[Cu(C6H4NO2)(H2O)] in water (distorted T-shaped, singlet, ligand bound by 1 carboxyl O and 1 ring N; ligand, in any protonation state: picolinate) was studied in ωB97M-V/SMD//B3LYP-D4 with no outer waters (remark: a structure keeps a stray imaginary mode), where its HOMO level equals -8.506 eV, its LUMO energy level (E_LUMO, potentially a diffuse state) equals 0.324 eV, its solvation free energy (continuum model) equals -128.6 kJ mol⁻¹ and its dipole moment equals 14.61 D. the hydrated C6H6O7²⁻ ion in solution (singlet, closed by a hydrogen bond from an acidic OH to another of its oxygens, protonated at alcohol O and carboxyl O; ligand, in any protonation state: citrate) was studied in ωB97M-V/SMD//B3LYP-D4 with no outer waters, where its HOMO level equals -9.614 eV, its LUMO energy level (E_LUMO, potentially a diffuse state) equals 1.037 eV, its solvation free energy (continuum model) equals -755.1 kJ mol⁻¹ and its electric dipole moment with respect to the center of mass equals 6.22 D. Ge(HO2)2(OH)4²⁻ (aq) (octahedral, singlet, ligand bound by 2 O, protonated at O ×2; ligand, in any protonation state: peroxide) was studied in ωB97M-V/SMD//B3LYP-D4 with no outer waters, where its HOMO level equals -8.790 eV, its LUMO energy level (E_LUMO, potentially a diffuse state) equals 0.927 eV, its solvation free energy (continuum model) equals -879.5 kJ mol⁻¹ and its electric dipole moment with respect to the center of mass equals 0.96 D. Within ωB97M-V/SMD//B3LYP-D4 with no outer waters, [Co(NH3)2(H2O)4]²⁺ in aqueous solution (octahedral, quartet) is found to have a HOMO level of -9.973 eV, a LUMO energy level (E_LUMO, potentially a diffuse state) of 0.431 eV, a solvation free energy (continuum model) of -868.7 kJ mol⁻¹ and an electric dipole moment with respect to the center of mass of 3.70 D. aqueous [Bi(H2PO4)(OH)(H2O)4]⁺ (pentagonal pyramidal, singlet, ligand bound by 1 phosphoryl O, protonated at phosphoryl O ×2; ligand, in any protonation state: phosphate) was studied in ωB97M-V/SMD//B3LYP-D4 with no outer waters, where its HOMO level equals -10.790 eV, its LUMO energy level (E_LUMO, potentially a diffuse state) equals 0.573 eV, its solvation free energy (continuum model) equals -486.0 kJ mol⁻¹ and its electric dipole moment with respect to the center of mass equals 21.93 D. Within ωB97M-V/SMD//B3LYP-D4 with no outer waters, aqueous [WO3(H2SiO4)]²⁻ (distorted trigonal bipyramidal, singlet, ligand bound by 2 O, protonated at O ×2; ligand, in any protonation state: silicate) is found to have a HOMO level of -9.712 eV, a LUMO energy level (E_LUMO, potentially a diffuse state) of 0.747 eV, a solvation free energy (continuum model) of -924.8 kJ mol⁻¹ and an electric dipole moment with respect to the center of mass of 9.30 D. Within ωB97M-V/SMD//B3LYP-D4 with no outer waters, [In(OH)(H2O)5]²⁺ in aqueous solution (octahedral, singlet) is found to have a HOMO level of -10.982 eV, a LUMO energy level (E_LUMO, potentially a diffuse state) of -0.087 eV, a solvation free energy (continuum model) of -986.9 kJ mol⁻¹ and an electric dipole moment with respect to the center of mass of 8.15 D. the aqueous C5H8NO2⁻ ion (singlet; ligand, in any protonation state: L-prolinate) was studied in ωB97M-V/SMD//B3LYP-D4 with no outer waters, where its HOMO level equals -8.525 eV, its LUMO energy level (E_LUMO, potentially a diffuse state) equals 1.207 eV, its solvation free energy (continuum model) equals -295.2 kJ mol⁻¹ and its electric dipole moment with respect to the center of mass equals 11.22 D. Within ωB97M-V/SMD//B3LYP-D4 with no outer waters, [MgCl(OH)(H2O)4] in water (octahedral, singlet) is found to have a HOMO level of -9.750 eV, a LUMO energy level (E_LUMO, potentially a diffuse state) of 0.519 eV, a solvation free energy (continuum model) of -167.3 kJ mol⁻¹ and a dipole moment of 6.43 D. [Al(HO2)(OH)(H2O)4]⁺ in aqueous solution (octahedral, singlet, ligand bound by 1 O, protonated at O; ligand, in any protonation state: peroxide) was studied in ωB97M-V/SMD//B3LYP-D4 with no outer waters, where its HOMO level equals -9.914 eV, its LUMO energy level (E_LUMO, potentially a diffuse state) equals 0.427 eV, its solvation free energy (continuum model) equals -404.7 kJ mol⁻¹ and its electric dipole moment with respect to the center of mass equals 12.77 D. Within ωB97M-V/SMD//B3LYP-D4 with no outer waters, [Zn(NH3)4]²⁺ in aqueous solution (tetrahedral, singlet) is found to have a HOMO level of -11.890 eV, a LUMO energy level (E_LUMO, potentially a diffuse state) of 0.657 eV, a solvation free energy (continuum model) of -841.4 kJ mol⁻¹ and an electric dipole moment with respect to the center of mass of 0.01 D. aqueous [GeF(OH)3(H2O)] (trigonal bipyramidal, singlet) was studied in ωB97M-V/SMD//B3LYP-D4 with no outer waters, where its HOMO level equals -11.513 eV, its LUMO energy level (E_LUMO, potentially a diffuse state) equals 0.501 eV, its solvation free energy (continuum model) equals -95.8 kJ mol⁻¹ and its dipole moment equals 6.51 D. Within ωB97M-V/SMD//B3LYP-D4 with no outer waters, [MnCl4(H2O)2]⁻(aq) (octahedral, quintet) is found to have a HOMO level of -9.303 eV, a LUMO energy level (E_LUMO, potentially a diffuse state) of -2.040 eV, a solvation free energy (continuum model) of -248.4 kJ mol⁻¹ and an electric dipole moment with respect to the center of mass of 2.91 D. WO2(C2O4)(OH)2²⁻ (aq) (distorted octahedral, singlet, ligand bound by 2 carboxyl O; ligand, in any protonation state: oxalate) was studied in ωB97M-V/SMD//B3LYP-D4 with no outer waters, where its HOMO level equals -9.812 eV, its LUMO energy level (E_LUMO, potentially a diffuse state) equals 0.776 eV, its solvation free energy (continuum model) equals -789.6 kJ mol⁻¹ and its electric dipole moment with respect to the center of mass equals 5.27 D. [Co(C3H6NO3)(H2O)4]⁺ in aqueous solution (octahedral, quartet, ligand bound by 1 amine N and 1 carboxyl O, protonated at alcohol O; ligand, in any protonation state: L-serinate) was studied in ωB97M-V/SMD//B3LYP-D4 with no outer waters, where its HOMO level equals -9.531 eV, its LUMO energy level (E_LUMO, potentially a diffuse state) equals 0.530 eV, its solvation free energy (continuum model) equals -398.5 kJ mol⁻¹ and its electric dipole moment with respect to the center of mass equals 16.69 D. [Sb(OH)4]⁻(aq) (seesaw, singlet) was studied in ωB97M-V/SMD//B3LYP-D4 with no outer waters, where its HOMO level equals -8.727 eV, its LUMO energy level (E_LUMO, potentially a diffuse state) equals 1.057 eV, its solvation free energy (continuum model) equals -292.5 kJ mol⁻¹ and its electric dipole moment with respect to the center of mass equals 5.67 D. Within ωB97M-V/SMD//B3LYP-D4 with no outer waters, aqueous [Ni(C10H12N2O8)(H2O)]²⁻ (octahedral, triplet, ligand bound by 2 amine N and 3 carboxyl O; ligand, in any protonation state: ethylenediaminetetraacetate) (remark: a species may have a lower form) is found to have a HOMO level of -8.805 eV, a LUMO energy level (E_LUMO, potentially a diffuse state) of 0.944 eV, a solvation free energy (continuum model) of -755.6 kJ mol⁻¹ and an electric dipole moment with respect to the center of mass of 15.02 D. [PdCl3(H2O)]⁻(aq) (square planar, singlet) was studied in ωB97M-V/SMD//B3LYP-D4 with no outer waters, where its HOMO level equals -9.190 eV, its LUMO energy level (E_LUMO, potentially a diffuse state) equals -0.555 eV, its solvation free energy (continuum model) equals -241.9 kJ mol⁻¹ and its electric dipole moment with respect to the center of mass equals 8.67 D. aqueous C5H2F6O2 (singlet, closed by a hydrogen bond from an acidic OH to another of its oxygens, protonated at carbonyl O; ligand, in any protonation state: hexafluoroacetylacetonate) was studied in ωB97M-V/SMD//B3LYP-D4 with no outer waters, where its HOMO level equals -10.153 eV, its LUMO energy level (E_LUMO, potentially a diffuse state) equals -0.490 eV, its solvation free energy (continuum model) equals -0.7 kJ mol⁻¹ and its dipole moment equals 1.08 D. [La(HPO4)(H2O)8]⁺ in aqueous solution (capped square antiprismatic, singlet, ligand bound by 1 phosphoryl O, protonated at phosphoryl O; ligand, in any protonation state: phosphate) was studied in ωB97M-V/SMD//B3LYP-D4 with no outer waters, where its HOMO level equals -9.742 eV, its LUMO energy level (E_LUMO, potentially a diffuse state) equals 0.312 eV, its solvation free energy (continuum model) equals -608.6 kJ mol⁻¹ and its electric dipole moment with respect to the center of mass equals 29.86 D. [Ru(NO3)(H2O)5]²⁺ in aqueous solution (octahedral, doublet, ligand bound by 1 O; ligand, in any protonation state: nitrate) was studied in ωB97M-V/SMD//B3LYP-D4 with no outer waters, where its HOMO level equals -10.538 eV, its LUMO energy level (E_LUMO, potentially a diffuse state) equals -1.786 eV, its solvation free energy (continuum model) equals -1042.4 kJ mol⁻¹ and its electric dipole moment with respect to the center of mass equals 20.45 D. [Cu(NO3)2(H2O)2]⁻(aq) (tetrahedral, singlet, ligand bound by 2 O; ligand, in any protonation state: nitrate) was studied in ωB97M-V/SMD//B3LYP-D4 with no outer waters, where its HOMO level equals -8.365 eV, its LUMO energy level (E_LUMO, potentially a diffuse state) equals 0.667 eV, its solvation free energy (continuum model) equals -214.5 kJ mol⁻¹ and its electric dipole moment with respect to the center of mass equals 5.06 D. Within ωB97M-V/SMD//B3LYP-D4 with no outer waters, aqueous [MoF3(H2O)3] (octahedral, quartet) is found to have a HOMO level of -7.800 eV, a LUMO energy level (E_LUMO, potentially a diffuse state) of 0.539 eV, a solvation free energy (continuum model) of -286.0 kJ mol⁻¹ and a dipole moment of 20.43 D. aqueous [VF3(OH)(H2O)2] (distorted octahedral, doublet) was studied in ωB97M-V/SMD//B3LYP-D4 with no outer waters, where its HOMO level equals -10.514 eV, its LUMO energy level (E_LUMO, potentially a diffuse state) equals -1.017 eV, its solvation free energy (continuum model) equals -128.1 kJ mol⁻¹ and its dipole moment equals 12.41 D. Within ωB97M-V/SMD//B3LYP-D4 with no outer waters, [VO(OH)(H2O)4]⁺ in aqueous solution (distorted octahedral, doublet) is found to have a HOMO level of -9.969 eV, a LUMO energy level (E_LUMO, potentially a diffuse state) of 0.413 eV, a solvation free energy (continuum model) of -404.9 kJ mol⁻¹ and an electric dipole moment with respect to the center of mass of 13.17 D. Within ωB97M-V/SMD//B3LYP-D4 with no outer waters, [Ca(H3SiO4)(H2O)6]⁺ in aqueous solution (pentagonal bipyramidal, singlet, ligand bound by 1 O, protonated at O ×3; ligand, in any protonation state: silicate) is found to have a HOMO level of -10.521 eV, a LUMO energy level (E_LUMO, potentially a diffuse state) of 0.380 eV, a solvation free energy (continuum model) of -339.5 kJ mol⁻¹ and an electric dipole moment with respect to the center of mass of 14.65 D. [Ti(NH2O)(OH)(H2O)4]²⁺ in aqueous solution (distorted pentagonal bipyramidal, singlet, ligand bound by 1 O on N and 1 amine N; ligand, in any protonation state: hydroxylamine) was studied in ωB97M-V/SMD//B3LYP-D4 with no outer waters, where its HOMO level equals -11.267 eV, its LUMO energy level (E_LUMO, potentially a diffuse state) equals -0.116 eV, its solvation free energy (continuum model) equals -956.2 kJ mol⁻¹ and its electric dipole moment with respect to the center of mass equals 11.62 D. Within ωB97M-V/SMD//B3LYP-D4 with no outer waters, aqueous [Cu(C6H5O)(H2O)5]⁺ (octahedral, doublet, ligand bound by 1 phenolic O; ligand, in any protonation state: phenolate) is found to have a HOMO level of -8.248 eV, a LUMO energy level (E_LUMO, potentially a diffuse state) of -0.829 eV, a solvation free energy (continuum model) of -330.9 kJ mol⁻¹ and an electric dipole moment with respect to the center of mass of 11.88 D. Within ωB97M-V/SMD//B3LYP-D4 with no outer waters, aqueous [RuF(OH)2(H2O)3] (octahedral, doublet) is found to have a HOMO level of -8.524 eV, a LUMO energy level (E_LUMO, potentially a diffuse state) of 0.446 eV, a solvation free energy (continuum model) of -200.3 kJ mol⁻¹ and a dipole moment of 5.38 D. GaF5²⁻ (aq) (trigonal bipyramidal, singlet) was studied in ωB97M-V/SMD//B3LYP-D4 with no outer waters, where its HOMO level equals -11.356 eV, its LUMO energy level (E_LUMO, potentially a diffuse state) equals 0.808 eV, its solvation free energy (continuum model) equals -869.2 kJ mol⁻¹ and its electric dipole moment with respect to the center of mass equals 0.04 D. Within ωB97M-V/SMD//B3LYP-D4 with no outer waters, [Cd(C2H6O7P2)(H2O)4] in water (octahedral, singlet, ligand bound by 2 phosphoryl O, protonated at alcohol O and phosphoryl O ×2; ligand, in any protonation state: 1-hydroxyethane-1,1-diphosphonate) is found to have a HOMO level of -9.692 eV, a LUMO energy level (E_LUMO, potentially a diffuse state) of 0.439 eV, a solvation free energy (continuum model) of -230.3 kJ mol⁻¹ and a dipole moment of 15.86 D. [Cu(C3H4N2)(H2O)2]⁺ in aqueous solution (distorted T-shaped, singlet, ligand bound by 1 ring N, protonated at ring N; ligand, in any protonation state: imidazole) was studied in ωB97M-V/SMD//B3LYP-D4 with no outer waters, where its HOMO level equals -8.844 eV, its LUMO energy level (E_LUMO, potentially a diffuse state) equals 0.556 eV, its solvation free energy (continuum model) equals -261.0 kJ mol⁻¹ and its electric dipole moment with respect to the center of mass equals 4.77 D.